Simulation summary

We ran transition-state theory on ωB97M-V//r²SCAN+rVV10 on MoO2Br2 adsorbed on methylated amorphous SiO2 (a model of SiOCH), with 2.8 Si-CH3 and 1.4 OH per nm² (1.45 nm² cell, gas at 10 Pa) (remark: not checked against measurements; one patch of a glass that a learned potential made; the slab may have a lower form) and found that its common logarithm of the fraction of sites occupied by the intact molecule at equilibrium at 250 °C, disregarding reactions is -7.4.
When Mo(C6H6)2 adsorbed on NH$_{2}$/NH-terminated amorphous Si$_{3}$N$_{4}$ (4.3 NH$_{2}$/nm², 4.3 NH/nm²) (supercell area 1.16 nm², p$_{gas}$ = 10 Pa) is calculated with transition-state theory on rev-vdW-DF2//r²SCAN+rVV10 (remark: not checked against measurements; a structure isn't fully relaxed; one patch of a glass that a learned potential made; the slab has a lower form), the common logarithm of the fraction of sites occupied by the intact molecule at equilibrium at 250 °C, disregarding reactions is -6.8.